DFT results

When Pd$_5$Ni intermetallic [No. 189] is calculated with MACE-MPA-0 (machine-learned potential), the elastic stiffness coefficient c$_{44}$ is 40.48 GPa, the Poisson's ratio (Voigt–Reuss–Hill average) is 0.356, the polycrystalline longitudinal sound velocity is 4.407 km/s, the transverse wave speed c$_T$ in a polycrystalline solid is 2.082 km/s and the Debye characteristic temperature from elastic data is 283.7 K.
We ran r2SCAN+D4+SOC on C$_{18}$H$_{12}$As$_4$ [No. 2] (remark: doubtful: the cells may differ in a second way, such as a distortion that only some of them made, so their differences needn't come from the stated change) and found that its m$_e$* is 0.72 m₀.
When AgBiS [P1] (at 4 GPa) is calculated with DFT (r2SCAN), the calculated energy band gap is 0.00 eV.
We ran r2SCAN+rVV10 on potassium ruthenium oxide (KRuO$_3$) [No. 148] ((0001) biaxial strain, ε = +4.5%) (remark: doubtful: the average over energy may be far from the value at the Fermi level itself, and can even change the other way) and found that its density of states N(E) averaged over approximately E$_F$ ± 0.2 eV is 0.540 states/eV per atom.
When ScPd8 [I4/mmm] is calculated with mBEEF, the density of states N(E) averaged over approximately E$_F$ ± 0.2 eV is 1.023 states/eV per atom.
We ran DFT (r2SCAN) on LiNbRhGa intermetallic [No. 216] and found that its mean atomic volume is 14.2 Å³/atom.
We ran DFT (r2SCAN) on HfTiAg [P4/nmm] and found that its mean atomic volume is 18.7 Å³/atom.
When calcium tin niobium oxide (CaSnNb$_2$O$_8$) [No. 119] is calculated with MACE-MPA-0 (machine-learned potential), the lowest q = 0 optical phonon frequency ν$_{opt}$ (minus sign if imaginary) is -153.2 cm⁻¹.
When tin bismuth sulfide (SnBi$_4$S$_7$) [No. 8] is calculated with B3PW91, the calculated minimum direct band gap is 1.431 eV.
When Ni1 S1 Se1 [No. 198] is calculated with BEEF-vdW, the R(589 nm) is 52.93 %, the n(589 nm) is 3.141, the optical constant k at λ = 589 nm is 3.090, the n(193 nm) is 1.979 and the optical constant k at λ = 193 nm is 1.583.
We ran hybrid DFT (HSE06) on Pb3SnHgTe5 [R3m, no. 160] and found that its cell length a is 4.540 Å, its lattice parameter c is 55.19 Å, its theoretical density is 7.984 g/cm^3 and its nearest-neighbor distance averaged over all atoms is 3.118 Å.
When titanium niobium carbide (Ti$_2$Nb$_2$C$_3$) [No. 166] is calculated with DFT (r2SCAN), the density of states N(E) averaged over approximately E$_F$ ± 0.2 eV is 0.546 states/eV per atom.
When lithium thallium oxide (LiTlO) [No. 59] is calculated with RPA@r2SCAN, the E$_f$ is -1.31 eV/atom.
When Zr$_3$W$_2$ intermetallic [No. 139] (uniaxial strain ε = -1.6% along [001]) is calculated with DFT (r2SCAN), the average strain perpendicular to the loading direction is 0.598 %.
When Nb$_2$Co$_2$In intermetallic [No. 127] is calculated with DFT (PBEsol), the mean atomic volume is 14.9 Å³/atom.
When Bi3SbSeTe5 [Pm] (+0.5% biaxial strain in the (001) plane) is calculated with HSE06+D3, the cell length a is 7.495 Å, the cell length b is 4.328 Å, the lattice parameter c is 10.53 Å, the theoretical density is 7.333 g/cm^3, the nearest-neighbor distance averaged over all atoms is 3.016 Å and the shortest bond length from Sb to its first coordination sphere is 2.937 Å.
When lanthanum platinum arsenide (La$_2$PtAs$_2$) [No. 194] ((0001) biaxial strain, ε = -1.5%) is calculated with DFT (PBEsol), the mean atomic volume is 24.3 Å³/atom.
We ran HSE06+D3 on zinc gallium sulfide (ZnGa$_2$S$_4$) [No. 164] (at 2 gigapascals) and found that its calculated energy band gap is 1.73 eV.
We ran PET-OMAD-S (machine-learned potential) on ordered Zn$_{0.375}$Hg$_{0.625}$S [No. 6] (remark: without LO-TO splitting) and found that its top zone-centre optical mode is 312 cm⁻¹.
When Ni4SiGe [Pmn21] is calculated with DFT (r2SCAN), the density of states N(E) averaged over approximately E$_F$ ± 0.4 eV is 0.403 states/eV per atom.
When uranium cobalt phosphide (UCoP$_2$) [No. 139] is calculated with hybrid DFT (HSE06), the density of states N(E) averaged over approximately E$_F$ ± 0.2 eV is 0.444 states/eV per atom, the spin polarization ratio near the Fermi energy is -9.36 % and the maximum atom-resolved spin moment is 1.456 μ_B.
When tetrataenite (FeNi) is calculated with N12-SX, the density of states N(E) averaged over approximately E$_F$ ± 0.2 eV is 0.353 states/eV per atom, the spin polarization ratio near the Fermi energy is -44.88 % and the maximum atom-resolved spin moment is 2.810 μ_B. In experiments on Fe0.5Ni0.5 (alloy, Fm-3m), the ordered moment is 2.54 μB (single crystal, for Fe, 300 K, disordered, neutron scattering).
When indium zinc vanadium fluoride (InZnVF$_6$) [No. 149] (AFM, alternating (0001) planes) is calculated with DFT (PBEsol), the maximum atom-resolved spin moment is 1.513 μ_B and the ΔE with respect to the FM-initialized state is 6.64 meV per V atom.
When uranium nickel phosphide (UNiP$_2$) [No. 129] is calculated with AM05, the calculated energy band gap is 0.00 eV.